Computed values

[r2SCAN with half a core hole] indium zinc oxide (amorphous, 2 In per 1 Zn), O atom (neighbours Zn at 1.95 Å (which has 4 O), Zn at 2.02 Å (5 O), In at 2.18 Å (5 O), In at 2.44 Å (6 O)), melt-quench model no. 8, without defects, 1 eV smearing, energy calibration from the experimental ZnO peak position (remark: not checked against measurements; a learned potential made the glass): O K-edge σ_abs at peak 1 of 2 = 1.21 Mb, maximum cross-section σ_max of O K-edge absorption peak 2 of 2 = 0.77 Mb
[RPBE//rev-vdW-DF2] reaction Ir(EtCp)(chd)* → Ir(cyclo[CH2CHCHCHCHCH])(EtCp)* + H* on Ir(211), chd: 1,3-cyclohexadiene (remark: an adsorbate's ring lies on the surface, and has nearly left its metal; DFT didn't follow the whole path): E_a from the adsorbed reactant = 0.12 eV